First-principles data

formula; symmetry; system; functional; remark; result; experiment
Pu4SeS3; Pm-3m, cubic; (001)-plane biaxial strain: +1.6%; LDA; -; calculated energy gap 0.00 eV; -
Ti3GaN2; P63/mmc, hexagonal; -; MACE-MPA-0 (machine-learned potential); -; mean atomic volume 11.9 Å³ per atom; -
Cd7S2SeTe4; R3m, rhombohedral; -; SevenNet-l3i5 (machine-learned potential); -; formation energy per atom -0.35 eV/atom; -
NaSr2Fe2N3; Cc, monoclinic; at the lattice parameters of NaBa2Fe2N3; r²SCAN; -; calculated energy gap 0.93 eV; -
FeCu7; I4/mmm, tetragonal; -; PBEsol; -; formation energy per atom 0.09 eV/atom; -
SbAl4PAs4; Imm2; -; r²SCAN; -; "ρ_calc 3.831 g/cm3; average nearest-neighbor distance 2.474 Å; a-axis length 4.025 Å; cell parameter along the b axis 4.029 Å; unit-cell parameter c 29.95 Å; avg. NN distance at the Sb site (4 neighbors) 2.803 Å"; -
NbMoCr2N2; P4mm, tetragonal; (001)-plane biaxial strain: -0.5%; PBEsol; -; "DOS within ~0.2 eV of EF 0.406 states/eV per atom; energy difference ΔE with respect to the unstrained lattice 1.446 meV atom⁻¹; average of the two in-plane principal stresses (tension taken as positive) -4.011 GPa"; -
CN2OSe2; P212121; -; rev-vdW-DF2; doubtful; hole effective mass (harmonic mean over directions) 3.109 m₀; -
Ge3P4; P-43m, cubic; -; OFR2; -; mean atomic volume 20.1 Å³ per atom; -
AgAuNiSn; P3m1; at 10 GPa; PBEsol; -; calculated energy gap 0.00 eV; -
ScAlSi2; P-3m1, trigonal; -; PET-OMat-S (machine-learned potential); -; lowest zone-center optical phonon frequency (negative if imaginary) 110.3 cm-1; -
GaNF; C2/m; -; TASK; doubtful; hole effective mass (harmonic mean over directions) 2.768 m₀; -
Mg2CuAlS4; I-42m; -; SCAN; -; calculated minimum vertical band gap 2.589 eV; -
TiTa3CN3; P3m1, trigonal; -; MACE-MPA-0 (machine-learned potential); -; mean atomic volume 10.6 Å³ per atom; -
Co7LiCu4; Pmm2, orthorhombic; -; TM; -; "DOS within ~0.4 eV of EF 0.833 states/eV per atom; spin polarization around the Fermi energy -60.25 %; maximum atom-resolved spin moment 1.672 Bohr magnetons"; -
V8Ni; I4/mmm, tetragonal; -; MEAM (force field); -; "C44 68.10 GPa; Poisson's ratio νH in the Hill approximation 0.333; polycrystalline longitudinal elastic wave velocity vl 6.277 km/s; polycrystalline transverse sound velocity 3.139 km/s; Debye characteristic temperature from elastic data 442.7 K"; -
TiTaRh5Pt; Pmm2, orthorhombic; -; HSE06; -; "DOS within ~0.2 eV of EF 0.376 states/eV per atom; isotropic shear modulus μ (Hill approximation) 167.4 GPa; isotropic Young's modulus in the Voigt–Reuss–Hill (VRH) scheme 419.3 GPa; Poisson's ratio νH in the Hill approximation 0.252; polycrystalline longitudinal elastic wave velocity vl 6.062 km/s; polycrystalline transverse sound velocity 3.489 km/s"; -
NbS; I41md, tetragonal; -; LDA (VWN); doubtful: it includes the strain energy of another functional's geometry; ΔE relative to the NiAs-type structure 7.54 meV atom⁻¹; -
CrPt2; Immm, orthorhombic; at the lattice parameters of NbPt2; HSE06; -; calculated energy gap 0.00 eV; -
TiNiSn; F-43m, cubic; at the lattice parameters of ZrNiSn; PBEsol; -; "isotropic shear modulus μ (Hill approximation) 57.43 GPa; isotropic Young's modulus in the Voigt–Reuss–Hill (VRH) scheme 140.5 GPa; C11 163.5 GPa; C12 45.21 GPa; C44 56.30 GPa"; unstrained TiNiSn (half-Heusler, F-43m): shear modulus 67.5 GPa (isotropic polycrystal, printed as c44, RUS), Young's modulus 171.6 GPa (polycrystal, hot-pressed, RUS)
Mg2Cd3SeTe4; Cm, monoclinic; -; PET-MAD-S 1.6 (machine-learned potential); -; "isotropic shear modulus μ (Hill approximation) 13.05 GPa; isotropic Young's modulus in the Voigt–Reuss–Hill (VRH) scheme 35.18 GPa; Poisson's ratio νH in the Hill approximation 0.348; polycrystalline longitudinal elastic wave velocity vl 3.388 km/s; polycrystalline transverse sound velocity 1.635 km/s; Debye characteristic temperature from elastic data 170.3 K"; -
AuZnInSe3; Cc; P1 order with 71% unlike pairs; PET-OMAD-S (machine-learned potential); -; formation energy per atom -0.37 eV/atom; -
C11H24Cl6Ga2Te2; P-1, triclinic; -; r²SCAN+rVV10; doubtful: it includes the strain energy of another functional's geometry; formation energy per atom -0.38 eV/atom; -
Co3Ge2S2; R-3m, rhombohedral; sheared by +6.75% between the [0001] and [1-100] axes; PBEsol; -; "average nearest-neighbor distance 2.229 Å; minimum first-shell distance around Co 2.113 Å; maximum distance from Co to its first-shell neighbors 2.154 Å"; -